Relaxed structures from a DFT study of Cr on Si's site at the Lomer edge dislocation in Si (Fd-3m)

They can include metastable forms and reference structures, such as a clean host or a free molecule. Learned potentials proposed many of the starting structures, and made any amorphous part.

The defect in the dipole's cell (CrSi559, net moment 2 μB), relaxed in r2SCAN:
560
Lattice="19.118 -19.3038 -1.9265 19.1181 19.3038 1.9234 0 0 15.3992" pbc="T T T"
Si 19.182 -17.251 -0.002
Si 21.201 -15.87 -0.003
Si 17.371 -15.847 -0.001
Si 15.894 -11.671 0.006
Si 19.618 -11.744 -0.003
Si 23.461 -11.738 -0.004
Si 12.129 -11.508 0.049
Si 21.543 -10.351 -0.004
Si 25.444 -10.374 -0.003
Si 10.182 -10.276 0
Si 14.064 -10.274 0.002
Si 17.783 -10.313 0.001
Si 8.271 -6.471 -0.001
Si 12.114 -6.468 -0.002
Si 15.821 -6.31 -0.004
Si 19.529 -6.193 -0.001
Si 23.393 -6.172 -0.002
Si 27.348 -6.04 -0.002
Si 31.27 -6.037 -0.003
Si 10.191 -5.236 -0.001
Si 6.488 -5.022 -0.001
Si 13.896 -5.018 -0.002
Si 17.576 -4.816 -0.004
Si 21.395 -4.807 -0.002
Si 25.285 -4.746 -0.001
Si 33.328 -4.737 -0.003
Si 29.308 -4.574 -0.003
Si 8.999 -1.24 -0.002
Si 11.383 -1.239 -0.001
Si 5.399 -0.764 -0.002
Si 14.982 -0.76 -0.003
Si 1.523 -0.709 -0.003
Si 18.859 -0.705 -0.004
Si 22.734 -0.663 -0.007
Si 35.884 -0.669 -0.004
Si 26.65 -0.573 0.012
Si 31.912 -0.496 -0.028
Si 18.838 -18.595 1.923
Si 17.57 -14.489 1.923
Si 21.386 -14.499 1.922
Si 19.522 -13.111 1.922
Si 23.388 -13.139 1.922
Si 15.818 -12.995 1.923
Si 10.191 -9.003 1.929
Si 14.049 -8.999 1.932
Si 17.78 -8.98 1.927
Si 21.546 -8.96 1.922
Si 25.445 -8.939 1.922
Si 29.311 -8.931 1.922
Si 8.258 -7.743 1.925
Si 12.124 -7.741 1.925
Si 15.894 -7.615 1.927
Si 19.626 -7.56 1.924
Si 23.465 -7.574 1.923
Si 27.373 -7.488 1.922
Si 10.191 -3.989 1.923
Si 6.579 -3.719 1.923
Si 13.804 -3.715 1.922
Si 17.39 -3.456 1.92
Si 21.22 -3.432 1.921
Si 25.158 -3.353 1.928
Si 33.439 -3.325 1.913
Si 29.305 -3.111 1.923
Si 8.502 -2.475 1.923
Si 11.88 -2.474 1.923
Si 4.978 -2.099 1.924
Si 15.403 -2.094 1.922
Si 19.202 -2.05 1.92
Si 23.062 -2.017 1.921
Si 35.554 -2.02 1.922
Si 27.053 -1.912 1.932
Si 31.541 -1.864 1.906
Si 7.932 1.895 1.923
Si 12.451 1.896 1.923
Si 3.926 2.02 1.924
Si 16.459 2.023 1.923
Si 20.321 2.054 1.922
Si 24.122 2.097 1.921
Si 34.496 2.109 1.92
Si 30.984 2.45 1.918
Si 27.639 2.483 1.918
Si 10.192 3.109 1.923
Si 6.034 3.34 1.923
Si 14.349 3.342 1.924
Si 18.302 3.436 1.923
Si 22.134 3.457 1.922
Si 25.717 3.723 1.917
Si 32.886 3.722 1.908
Si 29.333 3.999 1.851
Si 8.254 7.479 1.923
Si 12.133 7.48 1.923
Si 16.045 7.567 1.923
Si 19.893 7.558 1.92
Si 23.631 7.614 1.916
Si 27.421 7.697 1.89
Si 10.193 8.922 1.923
Si 14.061 8.931 1.923
Si 17.965 8.952 1.922
Si 21.739 8.978 1.92
Si 25.493 8.976 1.906
Si 23.683 12.988 1.922
Si 16.105 13.138 1.924
Si 19.973 13.107 1.924
Si 18.107 14.496 1.924
Si 21.927 14.482 1.923
Si 19.191 -17.252 3.848
Si 21.207 -15.869 3.848
Si 17.381 -15.846 3.848
Si 15.888 -11.683 3.849
Si 19.62 -11.743 3.848
Si 23.463 -11.737 3.847
Si 12.118 -11.557 3.849
Si 21.544 -10.351 3.847
Si 25.445 -10.374 3.847
Si 10.189 -10.291 3.849
Si 14.045 -10.297 3.849
Si 17.777 -10.32 3.849
Si 8.268 -6.468 3.849
Si 12.113 -6.464 3.848
Si 15.827 -6.299 3.848
Si 19.531 -6.19 3.847
Si 23.392 -6.174 3.85
Si 27.348 -6.04 3.847
Si 31.271 -6.038 3.847
Si 10.19 -5.234 3.848
Si 6.486 -5.02 3.848
Si 13.897 -5.016 3.848
Si 17.581 -4.808 3.847
Si 21.397 -4.804 3.847
Si 33.327 -4.732 3.84
Si 29.31 -4.575 3.846
Si 9 -1.243 3.848
Si 11.383 -1.241 3.849
Si 5.404 -0.766 3.849
Si 14.979 -0.762 3.848
Si 1.531 -0.711 3.849
Si 18.853 -0.709 3.848
Si 22.728 -0.667 3.848
Si 35.889 -0.662 3.844
Si 26.668 -0.544 3.846
Si 31.948 -0.544 3.849
Si 7.54 0.544 3.849
Si 12.843 0.546 3.848
Si 3.595 0.666 3.849
Si 16.788 0.669 3.848
Si 20.663 0.71 3.848
Si 24.537 0.766 3.848
Si 34.079 0.771 3.846
Si 28.121 1.252 3.846
Si 10.193 4.57 3.849
Si 6.164 4.738 3.848
Si 14.222 4.739 3.849
Si 18.119 4.807 3.848
Si 21.937 4.814 3.847
Si 25.615 5.021 3.844
Si 33.01 5.021 3.839
Si 29.31 5.213 3.816
Si 8.228 6.032 3.849
Si 12.157 6.032 3.849
Si 16.115 6.166 3.849
Si 19.984 6.194 3.848
Si 23.689 6.309 3.846
Si 27.404 6.463 3.842
Si 17.959 10.344 3.847
Si 21.73 10.315 3.845
Si 25.473 10.269 3.835
Si 14.058 10.367 3.848
Si 16.038 11.732 3.848
Si 19.883 11.737 3.847
Si 23.628 11.664 3.842
Si 12.13 11.817 3.848
Si 22.112 15.839 3.848
Si 18.281 15.869 3.848
Si 20.3 17.248 3.848
Si 25.283 -4.748 3.851
Si 30.499 1.246 3.855
Si 31.22 6.461 3.854
Si 18.839 -18.596 5.773
Si 17.57 -14.489 5.773
Si 21.386 -14.499 5.773
Si 19.522 -13.111 5.773
Si 23.388 -13.14 5.773
Si 15.818 -12.995 5.775
Si 10.191 -9.002 5.768
Si 14.049 -8.998 5.764
Si 17.781 -8.979 5.77
Si 21.544 -8.962 5.773
Si 25.445 -8.939 5.773
Si 29.311 -8.931 5.773
Si 8.258 -7.742 5.773
Si 12.124 -7.74 5.772
Si 15.894 -7.614 5.77
Si 19.626 -7.559 5.771
Si 23.463 -7.578 5.773
Si 27.373 -7.488 5.773
Si 10.191 -3.99 5.774
Si 6.579 -3.72 5.774
Si 13.804 -3.716 5.774
Si 17.389 -3.457 5.775
Si 21.217 -3.435 5.773
Si 25.163 -3.344 5.772
Si 33.455 -3.343 5.772
Si 29.308 -3.114 5.772
Si 8.502 -2.475 5.774
Si 11.88 -2.475 5.774
Si 4.98 -2.099 5.774
Si 15.402 -2.095 5.773
Si 19.2 -2.052 5.774
Si 23.059 -2.02 5.773
Si 35.558 -2.017 5.772
Si 27.057 -1.893 5.772
Si 31.56 -1.899 5.772
Si 7.934 1.894 5.774
Si 12.45 1.896 5.774
Si 3.931 2.02 5.774
Si 16.456 2.022 5.773
Si 20.315 2.054 5.773
Si 24.112 2.099 5.773
Si 34.511 2.1 5.772
Si 27.627 2.478 5.772
Si 31 2.477 5.773
Si 10.192 3.109 5.774
Si 6.038 3.341 5.774
Si 14.347 3.342 5.774
Si 18.297 3.437 5.773
Si 22.125 3.46 5.773
Si 25.708 3.724 5.772
Si 32.917 3.726 5.773
Si 29.317 3.994 5.772
Si 8.255 7.479 5.774
Si 12.132 7.48 5.774
Si 16.041 7.568 5.774
Si 19.884 7.562 5.774
Si 23.618 7.62 5.773
Si 27.388 7.734 5.773
Si 10.193 8.923 5.774
Si 14.059 8.932 5.774
Si 17.959 8.956 5.775
Si 21.73 8.983 5.773
Si 25.466 9.001 5.773
Si 23.689 12.977 5.772
Si 16.104 13.14 5.77
Si 19.974 13.105 5.773
Si 18.108 14.496 5.773
Si 21.932 14.475 5.772
Si 12.128 -11.507 7.648
Si 19.182 -17.252 7.699
Si 21.201 -15.87 7.698
Si 17.371 -15.847 7.697
Si 15.893 -11.671 7.691
Si 19.617 -11.745 7.699
Si 23.461 -11.738 7.698
Si 21.542 -10.352 7.699
Si 25.444 -10.375 7.698
Si 10.182 -10.275 7.697
Si 14.064 -10.273 7.694
Si 17.782 -10.313 7.696
Si 8.271 -6.47 7.7
Si 12.113 -6.467 7.699
Si 15.821 -6.309 7.701
Si 19.529 -6.192 7.697
Si 23.391 -6.173 7.695
Si 27.347 -6.04 7.697
Si 31.27 -6.037 7.698
Si 10.191 -5.235 7.699
Si 6.487 -5.021 7.7
Si 13.896 -5.018 7.699
Si 17.576 -4.815 7.7
Si 21.395 -4.805 7.698
Si 25.283 -4.748 7.693
Si 33.326 -4.731 7.705
Si 29.309 -4.575 7.698
Si 9 -1.242 7.699
Si 11.382 -1.241 7.699
Si 5.403 -0.765 7.7
Si 14.979 -0.761 7.698
Si 1.532 -0.712 7.699
Si 18.854 -0.707 7.699
Si 22.728 -0.666 7.698
Si 35.889 -0.662 7.699
Si 26.668 -0.544 7.698
Si 31.948 -0.545 7.695
Si 7.539 0.545 7.699
Si 12.843 0.546 7.699
Si 3.595 0.667 7.699
Si 16.789 0.67 7.698
Si 20.664 0.712 7.698
Si 24.537 0.766 7.698
Si 34.079 0.771 7.698
Si 30.499 1.245 7.69
Si 28.121 1.252 7.698
Si 10.193 4.57 7.699
Si 6.163 4.738 7.699
Si 14.222 4.739 7.699
Si 18.119 4.807 7.699
Si 21.937 4.814 7.7
Si 25.614 5.021 7.701
Si 33.009 5.021 7.707
Si 29.31 5.213 7.728
Si 8.228 6.032 7.699
Si 12.157 6.032 7.699
Si 16.115 6.165 7.699
Si 19.984 6.194 7.699
Si 23.689 6.309 7.699
Si 27.403 6.463 7.703
Si 31.22 6.461 7.69
Si 17.956 10.349 7.7
Si 21.73 10.316 7.7
Si 25.473 10.27 7.71
Si 14.058 10.368 7.699
Si 16.034 11.739 7.7
Si 19.882 11.739 7.7
Si 23.627 11.666 7.704
Si 12.13 11.818 7.699
Si 22.115 15.838 7.696
Si 18.283 15.87 7.698
Si 20.304 17.246 7.697
Si 18.824 -18.596 9.623
Si 17.537 -14.489 9.621
Si 21.37 -14.5 9.624
Si 19.502 -13.114 9.625
Si 23.379 -13.141 9.623
Si 15.805 -12.97 9.622
Si 10.193 -9.005 9.627
Si 14.04 -9.011 9.631
Si 17.779 -8.978 9.621
Si 21.545 -8.959 9.622
Si 25.445 -8.939 9.622
Si 29.31 -8.931 9.622
Si 8.259 -7.744 9.625
Si 12.123 -7.741 9.625
Si 15.886 -7.623 9.628
Si 19.625 -7.559 9.622
Si 23.465 -7.574 9.621
Si 27.373 -7.488 9.622
Si 10.192 -3.988 9.624
Si 6.579 -3.718 9.624
Si 13.804 -3.715 9.623
Si 17.391 -3.455 9.623
Si 21.219 -3.432 9.623
Si 25.158 -3.352 9.616
Si 33.439 -3.324 9.632
Si 29.305 -3.111 9.622
Si 8.502 -2.474 9.624
Si 11.88 -2.473 9.624
Si 4.978 -2.098 9.625
Si 15.403 -2.094 9.623
Si 19.202 -2.05 9.624
Si 23.062 -2.018 9.624
Si 35.554 -2.02 9.622
Si 27.053 -1.912 9.612
Si 31.54 -1.864 9.639
Si 7.932 1.895 9.624
Si 12.451 1.896 9.624
Si 3.926 2.02 9.625
Si 16.459 2.023 9.624
Si 20.321 2.054 9.624
Si 24.122 2.096 9.625
Si 34.496 2.109 9.624
Si 30.983 2.449 9.627
Si 27.638 2.483 9.626
Si 10.192 3.109 9.624
Si 6.034 3.341 9.624
Si 14.349 3.342 9.624
Si 18.302 3.436 9.624
Si 22.134 3.457 9.625
Si 25.717 3.723 9.628
Si 32.885 3.722 9.637
Si 8.254 7.479 9.624
Si 12.133 7.48 9.624
Si 16.045 7.567 9.625
Si 19.893 7.559 9.626
Si 23.631 7.614 9.629
Si 10.193 8.922 9.624
Si 14.061 8.931 9.624
Si 17.964 8.954 9.624
Si 21.739 8.979 9.626
Si 25.492 8.976 9.639
Si 23.682 12.989 9.623
Si 16.103 13.142 9.628
Si 19.972 13.109 9.623
Si 18.106 14.499 9.624
Si 21.926 14.484 9.624
Si 29.333 3.999 9.692
Si 27.42 7.698 9.654
Si 19.114 -17.243 11.548
Si 21.162 -15.869 11.547
Si 17.277 -15.836 11.548
Si 15.897 -11.67 11.548
Si 19.616 -11.744 11.547
Si 23.46 -11.737 11.547
Si 12.095 -11.564 11.548
Si 21.542 -10.35 11.547
Si 25.443 -10.374 11.547
Si 14.036 -10.315 11.548
Si 17.783 -10.309 11.548
Si 8.271 -6.468 11.549
Si 12.114 -6.464 11.548
Si 15.824 -6.304 11.548
Si 19.53 -6.192 11.547
Si 23.393 -6.171 11.546
Si 27.348 -6.039 11.546
Si 31.27 -6.037 11.547
Si 10.191 -5.234 11.549
Si 6.487 -5.02 11.549
Si 13.897 -5.016 11.548
Si 17.578 -4.813 11.547
Si 21.395 -4.806 11.547
Si 25.285 -4.745 11.545
Si 33.328 -4.737 11.548
Si 29.308 -4.573 11.547
Si 8.999 -1.241 11.549
Si 11.383 -1.239 11.549
Si 14.982 -0.76 11.549
Si 35.884 -0.669 11.548
Si 26.65 -0.573 11.533
Si 7.536 0.545 11.549
Si 12.845 0.546 11.549
Si 3.587 0.667 11.549
Si 16.794 0.669 11.548
Si 20.674 0.709 11.548
Si 34.055 0.743 11.524
Si 24.553 0.757 11.546
Si 28.105 1.202 11.519
Si 10.192 4.571 11.549
Si 6.157 4.738 11.549
Si 14.227 4.739 11.549
Si 18.131 4.806 11.55
Si 8.225 6.031 11.549
Si 12.159 6.032 11.549
Si 16.122 6.164 11.55
Si 31.167 6.51 11.468
Si 17.957 10.346 11.549
Si 21.727 10.318 11.548
Si 25.465 10.282 11.549
Si 14.058 10.367 11.549
Si 16.037 11.733 11.549
Si 19.88 11.739 11.548
Si 23.62 11.673 11.547
Si 12.129 11.818 11.549
Si 22.111 15.842 11.549
Si 18.28 15.87 11.549
Si 20.299 17.25 11.55
Si 5.399 -0.764 11.551
Si 1.523 -0.708 11.553
Si 18.858 -0.706 11.55
Si 22.734 -0.663 11.552
Si 31.913 -0.495 11.573
Si 30.465 1.317 11.599
Si 21.961 4.811 11.553
Si 25.653 5.021 11.556
Si 32.996 5.051 11.552
Si 19.999 6.189 11.551
Si 23.715 6.301 11.554
Si 27.487 6.402 11.582
Si 29.367 5.079 11.731
Si 18.824 -18.597 13.474
Si 17.538 -14.488 13.474
Si 21.37 -14.5 13.471
Si 19.503 -13.113 13.47
Si 23.379 -13.141 13.47
Si 15.806 -12.969 13.474
Si 10.193 -9.005 13.47
Si 14.04 -9.011 13.465
Si 17.78 -8.978 13.474
Si 21.545 -8.959 13.472
Si 25.445 -8.938 13.472
Si 29.31 -8.931 13.472
Si 8.26 -7.744 13.472
Si 12.123 -7.741 13.471
Si 15.886 -7.623 13.468
Si 19.626 -7.559 13.472
Si 23.465 -7.574 13.471
Si 27.372 -7.487 13.472
Si 10.192 -3.989 13.474
Si 6.58 -3.719 13.474
Si 13.804 -3.716 13.473
Si 17.39 -3.457 13.472
Si 21.218 -3.436 13.472
Si 25.162 -3.35 13.472
Si 33.448 -3.338 13.472
Si 29.306 -3.111 13.472
Si 8.502 -2.475 13.473
Si 11.88 -2.474 13.474
Si 4.979 -2.099 13.474
Si 15.403 -2.095 13.473
Si 19.202 -2.053 13.473
Si 23.061 -2.023 13.472
Si 35.555 -2.024 13.472
Si 27.053 -1.902 13.472
Si 31.554 -1.887 13.472
Si 7.923 1.896 13.473
Si 12.459 1.897 13.473
Si 3.898 2.023 13.474
Si 16.484 2.026 13.473
Si 34.397 2.039 13.472
Si 20.385 2.062 13.472
Si 24.275 2.12 13.472
Si 27.902 2.478 13.472
Si 30.282 2.824 13.472
Si 10.191 3.111 13.473
Si 6.019 3.341 13.473
Si 14.362 3.342 13.473
Si 18.339 3.435 13.473
Si 22.225 3.456 13.473
Si 25.931 3.73 13.472
Si 32.847 3.701 13.474
Cr 31.043 5.064 13.47
Si 8.253 7.48 13.473
Si 12.132 7.481 13.473
Si 16.043 7.567 13.473
Si 19.888 7.559 13.473
Si 23.619 7.619 13.472
Si 27.382 7.72 13.472
Si 10.192 8.922 13.473
Si 14.06 8.931 13.473
Si 17.961 8.953 13.473
Si 21.73 8.982 13.472
Si 25.467 8.996 13.472
Si 29.29 9.012 13.472
Si 23.683 12.988 13.472
Si 16.105 13.138 13.473
Si 19.973 13.107 13.473
Si 18.107 14.496 13.473
Si 21.927 14.482 13.473
Si 29.368 5.079 15.211
Si 30.465 1.317 15.345
Si 7.536 0.545 15.398
Si 12.845 0.546 15.398
Si 3.587 0.666 15.399
Si 16.794 0.67 15.397
Si 20.675 0.71 15.397
Si 34.055 0.742 15.42
Si 24.553 0.758 15.399
Si 28.105 1.202 15.425
Si 10.192 4.571 15.398
Si 6.157 4.738 15.398
Si 14.227 4.739 15.398
Si 18.131 4.805 15.396
Si 21.961 4.81 15.393
Si 25.653 5.021 15.388
Si 32.998 5.051 15.394
Si 8.225 6.031 15.397
Si 12.159 6.032 15.398
Si 16.122 6.163 15.397
Si 20 6.188 15.395
Si 23.715 6.301 15.39
Si 27.487 6.402 15.361
Si 17.957 10.346 15.398
Si 21.727 10.318 15.397
Si 25.465 10.282 15.395
Si 14.057 10.367 15.398
Si 16.036 11.734 15.398
Si 19.88 11.739 15.398
Si 23.62 11.673 15.397
Si 12.129 11.818 15.398
Si 22.112 15.84 15.398
Si 18.282 15.867 15.398
Si 20.3 17.246 15.398
Si 31.169 6.509 15.475
